DFT results

## bare tungsten(110), H2O adsorbed on a full inhibitor layer of butanethiol (bound by BuSH → C4H9S* + ½ H2; 6.1 per nm²), cell footprint 1.48 nm²
optB88-vdW//r2SCAN+rVV10 results
remark: r2SCAN+rVV10 missed its lab check on layers' densities and losses; includes a rearrangement of the surface
E$_{ads}$ of the molecule (negative = bound): -0.02 eV

## amorphous SiO2 with 4.1 OH per nm², reaction C8H11O2Si* + H2O → C8H12O3Si + H* at a full inhibitor layer of trimethoxy(phenyl)silane (bound by SiPh(OMe)3 + H* → SiC8H11O2* + CH4O; 2.1 per nm²), 1.45 nm² cell
optB88-vdW//r2SCAN+rVV10 results
remark: r2SCAN+rVV10 missed its lab check on layers' densities and losses; one patch of a glass that a learned potential made; the slab has a lower form
reaction energy from the separated reactants to the adsorbed products: -0.12 eV
ΔE$_r$ for non-interacting reactants going to non-interacting products: 1.12 eV
byproduct desorption energy, E$_{des}$: 1.24 eV

## a-HfO$_2$ with an OH site density of 6.7 sites/nm², full inhibitor layer of FC6H4NH2 (bound by FC6H4NH2 + OH* → C6H5NF* + H2O), supercell area 1.19 nm², surface density 3.3 molecules per nm²
r2SCAN+rVV10 results
remark: one patch of a glass that a learned potential made; some protons have moved
covered area fraction (van der Waals spheres): 0.91
maximum opening diameter: 1.5 angstrom
average layer height above the surface, taken at the molecules' uppermost atoms: 3.7 angstrom

## bare TiN(100), reaction CCTBA → Co2(CO)6* + C6H10* (CCTBA = dicobalt hexacarbonyl tert-butylacetylene) at a full inhibitor layer of aniline (bound by aniline → C6H6N* + ½ H2; 4.5 per nm²), 1.78 nm² cell
r2SCAN+rVV10 results
remark: not checked against measurements; a surface atom is drawn up, over an unknown barrier; from a constrained structure, not a true saddle; its electronic state is in doubt; the inhibitors move aside, over an unknown barrier
ΔE‡ relative to the separated reactants: 4.98 eV
reaction barrier from the adsorbed state: 5.60 eV

## 0.50 ML O/Mo(110) in the (2×1) phase (3-fold hollow sites), reaction HfCl4 → HfCl3* + Cl* at a full inhibitor layer of (dimethylamino)trimethylsilane (bound by SiMe3(NMe2) → SiC3H9* + C2H6N*; 1.1 per nm²), lateral cell area 1.82 nm², under 10 Pa of gas
transition-state theory on rev-vdW-DF2//r2SCAN+rVV10 results
remark: not checked against measurements; the product can fall back, so it assumes a further step that takes 1 s; with estimated vibrations
lg(r$_{net}$ / s⁻¹) per site, competing pathways excluded, T = 150 °C: -0.7
lg(r$_{net}$ / s⁻¹) per site, competing pathways excluded, T = 250 °C: -3.2
lg(r$_{net}$ / s⁻¹) per site, competing pathways excluded, T = 350 °C: -4.8

## bare ruthenium(0001), reaction Ru(EtCp)2 → C14H17Ru* + H* (by C-H scission; Ru(EtCp)2 = bis(ethylcyclopentadienyl)ruthenium) at a full inhibitor layer of benzoic acid (bound by PhCOOH → C7H5O2* + ½ H2; 1.9 per nm²), less one molecule per cell,, lateral cell area 1.57 nm², under 10 Pa of gas
transition-state theory on r2SCAN+rVV10 results
remark: not checked against measurements; an unconfirmed saddle; no path to this product was searched; the inhibitors move aside, over an unknown barrier; with estimated vibrations
lg(r$_{net}$ / s⁻¹) per site, competing pathways excluded, T = 150 °C: 2.1
lg(r$_{net}$ / s⁻¹) per site, competing pathways excluded, T = 250 °C: 3.8
lg(r$_{net}$ / s⁻¹) per site, competing pathways excluded, T = 350 °C: 4.1

## bare copper(111), reaction Ru(tmm)(CO)3 → Ru(tmm)(CO)2* + CO* (Ru(tmm)(CO)3 = tricarbonyl(trimethylenemethane)ruthenium) at a full inhibitor layer of isopropanol (bound by iPrOH → C3H7O* + ½ H2; 3.4 per nm²), lateral cell area 1.48 nm², under 10 Pa of gas
transition-state theory on r2SCAN+rVV10 results
remark: not checked against measurements; from a constrained structure, not a true saddle; the inhibitors move aside, over an unknown barrier; the top may be a constrained point on the way into the layer; with estimated vibrations
Arrhenius activation energy at 250 °C, relative to the adsorbed state: 1.10 eV
log10 A (s⁻¹), reaction from the adsorbed state, 250 °C: 12.1
log k (base 10, k in s⁻¹) for the surface reaction from the adsorbed state at 250 °C: 1.5
log10 of the rate constant of the reverse reaction in s⁻¹ at 250 °C: 7.9
log10 of the gross forward rate per site in s⁻¹ at 250 °C, not corrected for the reverse reaction: -8.2